formula	case	method	remark	quadrupole coupling C_Q of ¹⁷O [MHz]
InGaZnO₄ quenched into the amorphous state at 3 K ps⁻¹	O atom (bonded to 1 In, 1 Ga and 1 Zn; 2.95 Å from the defect) at interstitial H (charge -1; as H on metal; nearest metals Zn at 1.5 Å, Ga at 2.5 Å, Ga at 2.7 Å, In at 2.9 Å and Ga at 3.0 Å)	LAK on r2SCAN geometries	such values missed their lab check; a learned potential made the glass; usually not the lowest form at this charge; includes a lasting rearrangement of the glass	5.03